amorphous SiO2 with 4.1 OH per nm², carrying the product of O-H* + Mo(MeCp)(CO)2(NO) → O-Mo(CO)2(NO)* + MeCpH, reaction Mo(CO)2(NO)* + H2 → Mo(CO)(NO)(H2)* + CO, 1.45 nm² cell, gas at 10 Pa by transition-state theory on optB88-vdW//r2SCAN+rVV10 (remark: not checked against measurements; one patch of a glass that a learned potential made; the saddle may be that of another motion; the slab has a lower form) → Arrhenius activation energy of the reaction from the adsorbed state (250 °C) 1.60 eV, log10 of the rate constant of the reaction from the adsorbed state in s⁻¹ (250 °C) -2.2, log10 of the reverse rate constant in s⁻¹ (250 °C) 11.4, log10 of the reaction probability per collision (250 °C) -15.6
m-HfO2(-111) with surface chlorine in both bridging (6.9 nm⁻²) and terminal (2.3 nm⁻²) positions, tricarbonyl(2,3-dimethylbutadiene)ruthenium adsorbed, surface cell area 1.31 nm² by rev-vdW-DF2//r2SCAN+rVV10 (remark: not checked against measurements; includes the strain of a crowded layer) → molecular adsorption energy (negative if bound) -0.52 eV
a-Si3N4 surface at coverages of 4.3 nm⁻² for F and 4.3 nm⁻² for NH, methoxo(methyl)bis(methylcyclopentadienyl)hafnium adsorbed, surface cell area 1.16 nm² by transition-state theory on r2SCAN+rVV10 (remark: not checked against measurements; one patch of a glass that a learned potential made; the slab has a lower form) → Arrhenius activation energy of molecular desorption (250 °C) 0.91 eV, log10 of the prefactor of molecular desorption in s⁻¹ (250 °C) 19.0, log10 of the rate constant of molecular desorption in s⁻¹ (150 °C) 8.1, log10 of the rate constant of molecular desorption in s⁻¹ (250 °C) 10.2, log10 of the rate constant of molecular desorption in s⁻¹ (350 °C) 11.6, log10 of the rate constant of molecular desorption in s⁻¹ (450 °C) 12.6
bare Cu(100), reaction [C6H5N]H* + Hf(NMe2)4 → [C6H5N]Hf(NMe2)3* + HNMe2 (Hf(NMe2)4 = tetrakis(dimethylamido)hafnium) at a full inhibitor layer of aniline (bound by aniline → C6H6N* + ½ H2; 3.9 per nm²), less one molecule per cell,, 1.01 nm² cell, gas at 10 Pa by transition-state theory on optB88-vdW//r2SCAN+rVV10 (remark: not checked against measurements; with estimated vibrations) → log10 of the rate constant of the reaction from the adsorbed state in s⁻¹ (250 °C) -2.5
pristine Ru(0001), reaction Co(CO)3(NO) → Co(CO)2(NO)* + CO* at a full inhibitor layer of (dimethylamino)trimethylsilane (bound by SiMe3(NMe2) → SiC5H14N* + ½ H2; 1.9 per nm²), less one molecule per cell,, surface cell area 1.57 nm² by rev-vdW-DF2//r2SCAN+rVV10 (remark: not checked against measurements; an unconfirmed saddle) → transition-state energy (relative to the separated reactants) -3.75 eV, shift of the transition-state energy by the inhibitor (inhibited less uninhibited surface, each at its best site) -0.39 eV
pristine W(110), reaction C8H17S* + H2O → OctSH + OH* at a full inhibitor layer of 1-octanethiol (bound by OctSH → C8H17S* + ½ H2; 6.1 per nm²), lateral cell area 1.48 nm², under 10 Pa of gas by transition-state theory on rev-vdW-DF2//r2SCAN+rVV10 (remark: r2SCAN+rVV10 missed its lab check on layers' densities and losses; a higher saddle may lie on the way) → log10 of the reverse rate constant in s⁻¹ (250 °C) 11.2, log10 of the reaction probability per collision (250 °C) -16.7
non-crystalline Al2O3 with 7.2 surface OH groups per square nanometer, reaction C4H11O3Si* + H2 → Si(nBu)(OH)3 + H* at a full inhibitor layer of butyltrihydroxysilane (bound by Si(nBu)(OH)3 + OH* → SiC4H11O3* + H2O; 3.6 per nm²), surface cell area 1.11 nm² by r2SCAN+rVV10 (remark: one patch of a glass that a learned potential made; the slab has a lower form) → Bader charge of the reacting Al atom at the transition state 2.58 e, Bader charge of the reacting O atom at the transition state -1.55 e
(0001) surface of wurtzite CoO bearing 5.7 bridging OH groups per square nanometre, representing cobalt native oxide, reaction C3H9OSi* + H* → C3H10OSi at a full inhibitor layer of (dimethylamino)trimethylsilane (bound by SiMe3(NMe2) + H* → SiC3H9* + C2H7N; 2.8 per nm²), surface cell area 1.40 nm² by transition-state theory on r2SCAN+rVV10 (remark: this method missed its lab check on layers' densities and losses) → Arrhenius activation energy of desorption of the gaseous product (250 °C) 1.13 eV, log10 of the prefactor of desorption of the gaseous product in s⁻¹ (250 °C) 17.7, log10 of the rate constant of desorption of the gaseous product in s⁻¹ (250 °C) 6.8